Computed values

compound  symmetry  system  theory  remark  result  measured
epsilon-W₂C  -  -1.5% biaxial strain in the (0001) plane  r2SCAN  -  density of states within about 0.2 eV of the Fermi level 0.558 states/eV per atom; energy relative to the unstrained cell 9.340 meV/atom; mean in-plane stress, positive in tension -7.729 GPa  -
HfC  P6₃/mmc  started as wurtzite  PBE  -  density of states within about 0.2 eV of the Fermi level 0.083 states/eV per atom; shear modulus (Hill average) 76.08 GPa; Young's modulus (Hill average) 201.1 GPa; energy relative to the rocksalt structure 273.2 meV/atom; Poisson's ratio (Hill average) 0.322  HfC (Fm-3m): Young's modulus 410 GPa (ceramic); HfC (cubic, Fm-3m): Poisson's ratio 0.18; HfC (rock salt, Fm-3m): shear modulus 179 GPa
ordered Zr₀.₅Hf₀.₅Si  Pmmm  on the lattice of ZrTiSi2  PBE  doubtful  density of states within about 0.2 eV of the Fermi level 0.384 states/eV per atom  -
SiGe  P63/mmc  -  MS2  -  density of states within about 0.2 eV of the Fermi level 0.354 states/eV per atom; mean Fermi velocity 11.38 10⁵ m/s  -